DFT results

Within PBE, ordered Cd₀.₅Zn₀.₅Te (No. 156) ((0001)-plane biaxial strain: +1%, cell clamped out of plane) (remark: without LO-TO splitting) is found to have a highest Γ-point phonon frequency of 161 cm⁻¹.
Ba₂SbVO₆ (No. 225) was studied in PET-OMat-S (machine-learned potential) (remark: without LO-TO splitting), where its highest Γ-point phonon frequency equals 735 cm⁻¹.
AuSn₂ (No. 61) ((001)-plane biaxial strain: +1.5%, cell clamped out of plane) was studied in LDA, where its density of electronic states g(E) within roughly 0.4 eV on either side of the Fermi level equals 0.412 states/eV per atom.
AuTe2I (Pmma) (+3% biaxial strain in the (010) plane, other dimensions held) was studied in r2SCAN, where its mean NN distance equals 2.924 angstrom, its minimum distance from Au to its nearest neighbors equals 2.725 angstrom and its maximum distance from Au to its first-shell neighbors equals 2.725 angstrom.
Within PBE, PdPtCo₂O₄ (No. 12) (under uniaxial strain of +1% in the [001] direction) (remark: doubtful) is found to have an elastic strain energy of 0.780 meV/atom.
Within PBE, Hf₂NbVO₈ (No. 35) is found to have a calculated energy gap of 0.00 eV.
CaAgP (No. 189) (under uniaxial strain of +0.5% in the [0001] direction) was studied in PBE, where its average transverse strain equals -0.132 %.
Within vdW-DF-cx, Fe₂Co₆NiSi₃ (No. 139) (under uniaxial strain of -2% in the [100] direction) is found to have a net magnetic moment μ of 0.99 μ_B/atom.
Ag₂ZnGeS₄ (No. 82) ((001) in-plane biaxial strain of -1.5%) was studied in PET-OMat-S (machine-learned potential), where its V/N equals 21.9 Å^3/atom.
Within CHGNet 0.3.0 (machine-learned potential), ordered Zr₀.₂₅Ti₀.₇₅O₂ (No. 8) ((010) in-plane biaxial strain of +1%) is found to have an elastic strain energy of 1.511 meV/atom and an average of the two in-plane principal stresses (tension taken as positive) of 1.942 GPa.
Within PBE, TiNbVN3 (P3m1) (-0.8% biaxial strain in the (11-20) plane) is found to have a cell length a of 2.861 angstrom, a unit-cell parameter c of 8.157 angstrom, a density of 6.670 g/cm³, a mean NN distance of 2.118 angstrom, a minimum distance from Ti to its nearest neighbors of 2.142 angstrom and a maximum distance from Ti to its first-shell neighbors of 2.151 angstrom.
ordered Al₀.₅Ga₀.₅P (No. 156) ((0001) in-plane biaxial strain of +2%) was studied in PBE, where its cell length a equals 3.959 angstrom, its unit-cell parameter c equals 6.339 angstrom, its density equals 3.062 g/cm³, its mean NN distance equals 2.397 angstrom, its minimum distance from Al to its nearest neighbors equals 2.395 angstrom and its maximum distance from Al to its first-shell neighbors equals 2.408 angstrom.
Within PBE, NaFeMnO₄ (No. 74) (under uniaxial strain of -1.5% in the [001] direction) is found to have a density of electronic states g(E) within roughly 0.4 eV on either side of the Fermi level of 0.360 states/eV per atom, a near-E_F spin polarization of -8.41 %, a largest local magnetic moment (spin contribution) of 3.838 Bohr magnetons, an elastic strain energy of 0.536 meV/atom and a σ (uniaxial, tension positive) of -1.059 GPa.
An isolated sheet of WSTe was studied in WC (remark: doubtful), where its electron affinity equals 3.08 eV.
Within MACE-MPA-0 (machine-learned potential), HfVN₂ (No. 123) (under uniaxial strain of -2.4% in the [100] direction) (remark: not the ground state) is found to have a V/N of 10.4 Å^3/atom.
An isolated sheet of ordered SnSe₀.₅Te₀.₅ (+2% in-plane biaxial strain) was studied in PBEsol (remark: doubtful: the k-points may have missed a band edge, or a crossing of bands), where its average electron effective mass equals 0.09 m₀.